{"compound": "Pt5InBi", "space_group": "#123", "method": "r²SCAN", "formation energy from the elements [eV/atom]": -0.27}
{"compound": "BaGaAlS4", "space_group": "P4/nbm", "method": "r²SCAN+rVV10 shifted to the HSE06 gap", "long-wavelength limit of the optical refractive index n∞": 2.12, "optical permittivity ε_opt": 4.50, "optical constant n at 589 nm": 2.19, "long-wavelength birefringence": 0.078, "refractive-index anisotropy at 589 nm": 0.088, "νd": 23}
{"compound": "RbFeP2O7", "space_group": "P21/c", "method": "r²SCAN+U", "magnetic moment [μB/atom]": 0.00}
{"compound": "V4W5", "space_group": "C2/m", "method": "r²SCAN", "computed band gap in the presence of spin-orbit coupling [eV]": 0.00}